Simulation summary

amorphous SiO2 with a methylated surface, used as a model of SiOCH, having 2.8 Si-CH3 and 1.4 OH per square nanometer, reaction O-[C3H9Si]* + Ta(NtBu)(NMe2)3 → O-Ta(NtBu)(NMe2)2* + [C3H9Si]NMe2 (Ta(NtBu)(NMe2)3 = (tert-butylimido)tris(dimethylamido)tantalum) at a full inhibitor layer of (dimethylamino)trimethylsilane (bound by SiMe3(NMe2) + H* → SiC3H9* + C2H7N; 0.7 per nm²), in-plane cell area 1.45 nm², pressure of the gas 10 Pa | transition-state theory on ωB97M-V//r2SCAN+rVV10 (remark: not checked against measurements; from a constrained structure, not a true saddle; one patch of a glass that a learned potential made; the slab may have a lower form; with estimated vibrations) | log10 of the net rate per site in s⁻¹, ignoring competing reactions (150 °C) -11.2 | log10 of the net rate per site in s⁻¹, ignoring competing reactions (250 °C) -9.7 | log10 of the net rate per site in s⁻¹, ignoring competing reactions (350 °C) -8.6
a-Al2O3 with an OH site density of 7.2 sites/nm², reaction Mo(CO)6 → Mo(CO)5* + CO at a full inhibitor layer of butylamine (bound by BuNH2 + OH* → C4H10N* + H2O; 3.6 per nm²), less one molecule per cell,, in-plane cell area 1.11 nm², pressure of the gas 10 Pa | transition-state theory on HSE06-D3(BJ)//r2SCAN+rVV10 (remark: not checked against measurements; an unconfirmed saddle; one patch of a glass that a learned potential made; the separated products may be too high; the slab has a lower form; with estimated vibrations) | log10 of the net rate per site in s⁻¹, ignoring competing reactions (150 °C) -6.1 | log10 of the net rate per site in s⁻¹, ignoring competing reactions (250 °C) -4.9 | log10 of the net rate per site in s⁻¹, ignoring competing reactions (350 °C) -4.1
a-HfO2 with an OH site density of 6.7 sites/nm², reaction [C2H5O]* + MoCl5 → Cl* + [C2H5O]MoCl4 at a full inhibitor layer of ethanol (bound by EtOH + OH* → C2H5O* + H2O; 5.9 per nm²), less one molecule per cell,, in-plane cell area 1.19 nm², pressure of the gas 10 Pa | transition-state theory on optB88-vdW//r2SCAN+rVV10 (remark: not checked against measurements; a structure isn't fully relaxed; from a constrained structure, not a true saddle; in the adsorbed product the ligand only bridges to the surface; its electronic state is in doubt; one patch of a glass that a learned potential made; the separated products may be too high; the top may be a constrained point on the way into the layer; with estimated vibrations) | log10 of the net rate per site in s⁻¹, ignoring competing reactions (250 °C) 0.4 | log10 of the net rate per site in s⁻¹, ignoring competing reactions (400 °C) -0.1 | log10 of the net rate per site in s⁻¹, ignoring competing reactions (550 °C) -0.5
amorphous Si3N4 with 4.3 NH2 and 4.3 NH per nm², reaction [C4H10O3Si]H* + RuO4 → [C4H10O3Si]ORuO2(OH)* at a full inhibitor layer of butyltrihydroxysilane (bound by Si(nBu)(OH)3 + NH2* → SiC4H11O3* + NH3; 3.4 per nm²), less one molecule per cell,, 1.16 nm² cell, gas at 10 Pa | transition-state theory on r2SCAN+rVV10 (remark: not checked against measurements; its edge-sharing tetrahedra may be unusually reactive; one patch of a glass that a learned potential made; the reference layer relaxed to a lower form; the slab has a lower form; with estimated vibrations) | log10 of the net rate per site in s⁻¹, ignoring competing reactions (150 °C) -4.1 | log10 of the net rate per site in s⁻¹, ignoring competing reactions (250 °C) -3.1 | log10 of the net rate per site in s⁻¹, ignoring competing reactions (350 °C) -2.9
bare Ru(0001), reaction HfI4 → HfI3* + I* at a full inhibitor layer of trimethoxy(propyl)silane (bound by Si(nPr)(OMe)3 → SiC6H15O3* + ½ H2; 1.9 per nm²), 1.57 nm² cell, gas at 10 Pa | transition-state theory on r2SCAN+rVV10 (remark: not checked against measurements; from a constrained structure, not a true saddle; other bonds change too; the inhibitors move aside, over an unknown barrier; the top may be a constrained point on the way into the layer; with estimated vibrations) | log10 of the net rate per site in s⁻¹, ignoring competing reactions (150 °C) 4.0 | log10 of the net rate per site in s⁻¹, ignoring competing reactions (250 °C) 3.9 | log10 of the net rate per site in s⁻¹, ignoring competing reactions (350 °C) 3.9
bare W(110), reaction HfCp(NMe2)3 → C11H22HfN3* + H* (by C-H scission; HfCp(NMe2)3 = (cyclopentadienyl)tris(dimethylamido)hafnium) at a full inhibitor layer of diethyl sulfide (bound by Et2S → C2H5S* + C2H5*; 2.7 per nm²), less one molecule per cell,, 1.48 nm² cell, gas at 10 Pa | transition-state theory on optB88-vdW//r2SCAN+rVV10 (remark: not checked against measurements; an unconfirmed saddle; assumes that the H is carried off; the inhibitors move aside, over an unknown barrier; with estimated vibrations) | log10 of the net rate per site in s⁻¹, ignoring competing reactions (150 °C) 3.7 | log10 of the net rate per site in s⁻¹, ignoring competing reactions (250 °C) 1.8 | log10 of the net rate per site in s⁻¹, ignoring competing reactions (350 °C) 0.4